{"formula": "TaPdNiTe3", "case": "neutral tantalum vacancy (V_Ta) in a sheet, relative to the pure elements, supercell of 36 atoms", "xc": "vdW-DF-cx", "remark": "doubtful: it includes the strain energy of another functional's geometry", "formation energy E_f [eV]": 3.09}
{"formula": "MgSc2Pd3", "sg": "P4/mmm, #123", "case": "neutral scandium vacancy (V_Sc), relative to the pure elements, supercell of 24 atoms", "xc": "GGA-PBEsol", "remark": "doubtful", "formation energy E_f [eV]": 2.85}
{"formula": "Sr2NiSi3", "sg": "Pmm2, #25", "case": "neutral silicon on the nickel site (Si_Ni), relative to the pure elements, supercell of 24 atoms", "xc": "AM05", "remark": "doubtful: it includes the strain energy of another functional's geometry", "formation energy E_f [eV]": 0.36}
{"formula": "Zr2ZnN", "sg": "P63/mmc", "case": "neutral N vacancy, 32-atom cell, from the pure elements", "xc": "GGA-PBEsol", "formation energy E_f [eV]": 4.56}
{"formula": "ordered W0.75Mo0.25", "sg": "P4/mmm, #123", "case": "neutral tungsten on the molybdenum site (W_Mo), 32-atom simulation cell, W-rich chemical potentials", "xc": "HSE", "remark": "doubtful: it includes the strain energy of another functional's geometry", "formation energy E_f [eV]": 0.02}
{"formula": "CaAuCu4", "sg": "F-43m", "case": "neutral N interstitial, 24-atom cell, from the pure elements", "xc": "GGA-PBEsol", "formation energy E_f [eV]": 1.22}
{"formula": "NaC2O2", "sg": "P21/c", "case": "neutral Na vacancy, 40-atom cell, from the pure elements", "xc": "DFT-LDA", "remark": "doubtful: it includes the strain energy of another functional's geometry", "formation energy E_f [eV]": 3.69}
{"formula": "IrRhCuSi", "sg": "F-43m, #216", "case": "neutral rhodium on the silicon site (Rh_Si), relative to the pure elements, supercell of 32 atoms", "xc": "MACE-MPA-0 (machine-learned potential)", "formation energy E_f [eV]": 2.83}
{"formula": "SrCaCuGe2Si", "sg": "Fmmm, #69", "case": "neutral germanium self-interstitial (Ge_i), relative to the pure elements, supercell of 24 atoms", "xc": "HSE", "remark": "doubtful: it includes the strain energy of another functional's geometry", "formation energy E_f [eV]": 1.94}
{"formula": "TaW3S7Te", "sg": "P3m1, #156", "case": "neutral sulfur self-interstitial (S_i), relative to the pure elements, supercell of 36 atoms", "xc": "rVV10", "remark": "doubtful: the cells may differ in a second way, such as a distortion that only some of them made, so their differences needn't come from the stated change", "formation energy E_f [eV]": -0.11}
{"formula": "Pb2CdSnTe4", "sg": "P4mm", "case": "neutral Sn-on-Pb antisite (site 2 of 2), 32-atom cell, from the pure elements", "xc": "r²SCAN", "formation energy E_f [eV]": 0.45}
{"formula": "La2Pt3AgSi4", "sg": "P-4m2, #115", "case": "neutral silicon on the platinum site (Si_Pt) (5-fold site), relative to the pure elements, supercell of 40 atoms", "xc": "GGA-PBEsol", "formation energy E_f [eV]": 1.71}
{"formula": "Sc4PdNi2Cu", "sg": "R-3m", "case": "neutral Pd vacancy, 32-atom cell, from the pure elements", "xc": "AM05", "remark": "doubtful: it includes the strain energy of another functional's geometry", "formation energy E_f [eV]": 2.29}
{"formula": "Sr3Cu2Sn7", "sg": "P2/m, #10", "case": "neutral strontium vacancy (V_Sr) (next to 4 Cu and 10 Sn), relative to the pure elements, supercell of 24 atoms", "xc": "HSE", "remark": "doubtful: it includes the strain energy of another functional's geometry", "formation energy E_f [eV]": 2.97}
{"formula": "La3W2N6", "sg": "I4/mmm", "case": "neutral La vacancy (9-fold site), 33-atom cell, from the pure elements", "xc": "r²SCAN+SOC", "remark": "doubtful: it includes the strain energy of another functional's geometry", "formation energy E_f [eV]": 3.67}
{"formula": "TaVRh6", "sg": "P4/mmm, #123", "case": "neutral hydrogen in an interstitial position (H_i), relative to the pure elements, supercell of 32 atoms", "xc": "PET-OMAD-S (machine-learned potential)", "formation energy E_f [eV]": 0.10}